Computed values

| Crystal | Symmetry | Method | Refractive index at 589 nm for light polarized along a | nb(589 nm) | n (E ∥ c, λ = 589 nm) |
|---|---|---|---|---|---|
| RbLuHgS3 | No. 63 | r2SCAN+rVV10 shifted to the HSE06 gap | 2.39 | 2.28 | 2.56 |